With ωB97M-V//r2SCAN+rVV10, we obtain for the reaction O-H* + Zr(NMe2)4 → O-Zr(NMe2)3* + HNMe2 (Zr(NMe2)4 = tetrakis(dimethylamido)zirconium) at a full inhibitor layer of bis(dimethylamino)dimethylsilane (bound by SiMe2(NMe2)2 + H* → SiC4H12N* + C2H7N; 2.1 per nm²) on amorphous SiO2 with 4.1 OH per nm² (1.45 nm² cell) (remark: not checked against measurements; one patch of a glass that a learned potential made; the slab has a lower form) a transition-state energy relative to the separated reactants of -0.39 eV, an activation barrier from the adsorbed state of 0.42 eV, an adsorbed-product state energy with respect to the isolated reactants of -1.66 eV and an energy of the separated products relative to the separated reactants of -1.03 eV. With r2SCAN+rVV10, we obtain for the reaction Si-H + HF → Si-F + H2 of one molecule with one Si-H bond in amorphous hydrogenated silicon carbide (a-SiC:H) containing 42 at.% hydrogen (Si₄₀C₄₄H₆₀ model) (attack at Si bearing 1 H and 3 C, leaving H attached to 1 Si, one 1.48 Å bond chosen as representative) (remark: barely checked against measurements; the glass is a bond-switching model; probably about 0.2 eV too low, to judge by coupled cluster on molecules) an E(TS) − E(free molecule) − E(empty glass) of 1.45 eV and a reaction barrier measured from the molecule's most stable state beside the bond of 1.81 eV. With rev-vdW-DF2 on r2SCAN+rVV10 geometries, we obtain for the reaction Hf-O + H2O → Hf-OH + H-O of one molecule with one Hf-O bond in vitreous HfO₂ (min. found across such bonds) (remark: barely checked against measurements; a learned potential made the glass; probably about 0.2 eV too low, to judge by coupled cluster on molecules; the search is unsure in glasses with a metal; the molecule may have easier ways to react; the attacked bond doesn't fully break) an E(TS) − E(free molecule) − E(empty glass) of -0.88 eV. With ωB97M-V//r2SCAN+rVV10, we obtain for the reaction Ru(C5H5)* + H2 → RuH(C5H5)* + H* (with that H on an atom that held the fragment) on amorphous Si3N4 with 4.3 NH2 and 4.3 NH per nm², carrying the product of N-H* + RuCp2 → N-Ru(C5H5)* + CpH (surface cell area 1.16 nm²) (remark: not checked against measurements; its edge-sharing tetrahedra may be unusually reactive; one patch of a glass that a learned potential made; the slab has a lower form) a transition-state energy relative to the separated reactants of 0.54 eV and an adsorbed-product state energy with respect to the isolated reactants of -0.51 eV. With optB88-vdW//r2SCAN+rVV10, we obtain for the reaction Ta(NtBu)(NMe2)3 → C10H26N4Ta* + H* (by C-H scission; Ta(NtBu)(NMe2)3 = (tert-butylimido)tris(dimethylamido)tantalum) at a full inhibitor layer of butanethiol (bound by BuSH → C4H9* + S* + ½ H2; 2.7 per nm²), less one molecule per cell, on pristine W(110) (surface cell area 1.48 nm²) (remark: not checked against measurements; an unconfirmed saddle; the inhibitors move aside, over an unknown barrier) a transition-state energy relative to the separated reactants of -0.13 eV, an activation barrier from the adsorbed state of 0.87 eV and a TS energy on the inhibited surface relative to that on the uninhibited surface, each at its best site of 3.13 eV. Calculations on the reaction Ru(EtCp)2 → C14H17Ru* + H* (by C-H scission; Ru(EtCp)2 = bis(ethylcyclopentadienyl)ruthenium) at a full inhibitor layer of pyrrole (bound by pyrrole → C4H4N* + ½ H2; 4.0 per nm²) on pristine Cu(111) (surface cell area 1.48 nm²) with r2SCAN+rVV10 (remark: not checked against measurements) yield a transition-state energy relative to the separated reactants of 1.04 eV, an activation barrier from the adsorbed state of 2.05 eV and a TS energy on the inhibited surface relative to that on the uninhibited surface, each at its best site of 1.08 eV. Calculations on the reaction HfCl4 → HfCl4* (between the inhibitors) at a full inhibitor layer of pivalic acid (bound by tBuCOOH → C5H9O2* + ½ H2; 3.8 per nm²), less one molecule per cell, on pristine Ru(0001) (surface cell area 1.57 nm²) with optB88-vdW//r2SCAN+rVV10 (remark: not checked against measurements; the inhibitors move aside, over an unknown barrier; the top may be a constrained point on the way into the layer) yield a transition-state energy relative to the separated reactants of 0.05 eV and an activation barrier from the adsorbed state of 0.73 eV. Calculations on the reaction Ru(dmbd)(CO)3 → Ru(dmbd)(CO)2* + CO* (Ru(dmbd)(CO)3 = tricarbonyl(2,3-dimethylbutadiene)ruthenium) at a full inhibitor layer of butanethiol (bound by BuSH → C4H9S* + ½ H2; 5.6 per nm²), less one molecule per cell, on clean TiN (100) facet (surface cell area 1.78 nm²) with optB88-vdW//r2SCAN+rVV10 (remark: not checked against measurements; a spectator ligand has slipped on or left its metal; from a constrained structure, not a true saddle; other bonds change too; the inhibitors move aside, over an unknown barrier; the reference layer relaxed to a lower form) yield a transition-state energy relative to the separated reactants of 2.10 eV and a TS energy on the inhibited surface relative to that on the uninhibited surface, each at its best site of 2.94 eV. Calculations on the reaction O-H* + HfCl4 → O-HfCl3* + HCl at a full inhibitor layer of aniline (bound by aniline + OH* → C6H6N* + H2O; 4.5 per nm²) on amorphous Al₂O₃ surface bearing 7.2 OH groups per nm² (surface cell area 1.11 nm²) with optB88-vdW//r2SCAN+rVV10 (remark: not checked against measurements; from a constrained structure, not a true saddle; one patch of a glass that a learned potential made; other bonds change too; the slab has a lower form) yield a transition-state energy relative to the separated reactants of 4.67 eV, an activation barrier from the adsorbed state of 5.13 eV and a TS energy on the inhibited surface relative to that on the uninhibited surface, each at its best site of 6.19 eV. With r2SCAN on r2SCAN+rVV10 geometries, we obtain for the reaction B-N + H2 → B-H + H-N of one molecule with one B-N bond in amorphous Si₂₈B₂₄N₅₄C₈H₁₀ cell representing SiBCN with 8 at.% H (at one 1.44 Å bond picked for a low product, with the attacked B bonded to 2 N and 1 C, and the leaving N to 1 H and 2 B at angles of 104° and 114° to the bond) (remark: barely checked against measurements; the glass is a bond-switching model; this glass's gap and easiest reactions may be those of defects; probably about 0.2 eV too low, to judge by coupled cluster on molecules; a higher saddle may lie on the way) an E(TS) − E(free molecule) − E(empty glass) of 1.60 eV and a reaction barrier measured from the molecule's most stable state beside the bond of 1.43 eV. With rev-vdW-DF2//r2SCAN+rVV10, we obtain for the reaction Ru(EtCp)2 → C14H17Ru* + H* (by C-H scission; Ru(EtCp)2 = bis(ethylcyclopentadienyl)ruthenium) at a full inhibitor layer of aniline (bound by aniline → C6H6N* + ½ H2; 2.6 per nm²), less one molecule per cell, on bare Mo(110) (1.54 nm² cell) (remark: not checked against measurements) a transition-state energy relative to the separated reactants of -0.62 eV, an activation barrier from the adsorbed state of 0.13 eV, a TS energy on the inhibited surface relative to that on the uninhibited surface, each at its best site of 2.07 eV and an adsorbed-product state energy with respect to the isolated reactants of -1.66 eV. With r2SCAN+rVV10, we obtain for the reaction O-H* + Ru(tmm)(CO)3 → O-Ru(CO)3(tmm·H)* (Ru(tmm)(CO)3 = tricarbonyl(trimethylenemethane)ruthenium) at a full inhibitor layer of pyridine (bound by pyridine + H* → C5H6N*; 1.4 per nm²) on amorphous TiO₂ surface bearing 4.1 OH groups per nm² (surface cell area 1.46 nm²) (remark: not checked against measurements; a higher saddle may lie on the way; an unconfirmed saddle; one patch of a glass that a learned potential made; the reference layer relaxed to a lower form) a transition-state energy relative to the separated reactants of 0.28 eV, an activation barrier from the adsorbed state of 1.02 eV and a TS energy on the inhibited surface relative to that on the uninhibited surface, each at its best site of -0.01 eV.